AlAs in F-43m, cubic, in biaxial tension in (110), equal strains in the plane, free along its normal
functional: r2SCAN
remark: not checked against measurements
ideal biaxial strength (first peak of the true stress): 14.2 GPa
engineering biaxial strain at the peak stress: 18 %
ratio of the ideal strength to the biaxial modulus: 0.088

unpassivated θ-TaN(0001), Ta-terminated, ordered monolayer of the phosphonic acid C4H11O3P (R-PO(OH)2 → RPO3H* + ½ H2, R = butyl), 3.84 molecules per nm², 2 per cell
functional: r2SCAN+rVV10 on rev-vdW-DF2 geometries
remark: this kind of calculation missed its lab check; such changes were mostly too negative; a head's P has sunk onto the metal, so it's no plain phosphonate; a proton has passed between the heads, so the equation gives their average form
change in work function on coating: -2.25 eV

ZrO2 in Pca2_1, orthorhombic, polar orthorhombic structure, axes b < c < a, in tension along [010], other stresses relaxed
functional: PBEsol
true tensile stress (at 15% tensile strain): 36.7 GPa
true tensile stress (at 15.7% tensile strain): 36.5 GPa
true tensile stress (at 16.2% tensile strain): 36.2 GPa

SiHI2 adsorbed on Si-terminated PtSi(011) (axes b < a < c) precovered with 5.1 F per nm², 1.58 nm² cell
functional: RPBE//rev-vdW-DF2
remark: the same calculation in rev-vdW-DF2 missed its lab check on clean surfaces
formation energy (against HI(g), SiH4(g) and H2(g)): -0.43 eV
change in adsorption energy from the clean surface (positive if weaker): 1.43 eV

AlN, point defect Ir_{Al}, charge +1, spin 1/2, about C1 symmetry, nucleus: Ir with 4 N at 1.97 to 2.06 Å, part of the defect and with the most spin
functional: PBEsol on HSE06 geometries
remark: transition-metal guests' couplings missed their lab check; the orbital term is left out, and may be large; the isotropic part lacks core polarization
axial ¹⁹³Ir hyperfine coupling b (A∥ = a + 2b): 22.9 MHz

F-43m CdTe host with chlorine incorporated at 6.25% of the tellurium lattice positions (9.0×10²⁰ cm⁻³), periodic array of neutral dopants, at the undoped r2SCAN+rVV10 lattice, no spin-orbit coupling
functional: HSE06 on r2SCAN geometries
remark: this method missed its lab check
theoretical change in the band gap (undoped host with as many electrons in jellium): -0.076 eV

dissociation of HCN* into CH* and N* on the Si-terminated TaSi2(10-12) surface precovered with 7.9 Si atoms/nm², 1.53 nm² cell
functional: optB88-vdW//rev-vdW-DF2
remark: not checked against measurements; the surface itself rearranges
reaction energy (each species adsorbed separately): -1.02 eV

gaseous MgCp(SMe), name: (cyclopentadienyl)(methanethiolato)magnesium
functional: G0W0@ωB97X-D3(BJ)//ωB97X-D3(BJ)
remark: not checked against measurements
binding energy of occupied level 8 (counted from the highest, with levels of like energy grouped): 14.5 eV
binding energy of occupied level 9 (counted from the highest, with levels of like energy grouped): 17.8 eV
binding energy of occupied level 10 (counted from the highest, with levels of like energy grouped): 18.2 eV
binding energy of occupied level 11 (counted from the highest, with levels of like energy grouped): 19.2 eV
binding energy of occupied level 12 (counted from the highest, with levels of like energy grouped): 22.7 eV
binding energy of occupied level 13 (counted from the highest, with levels of like energy grouped): 23.4 eV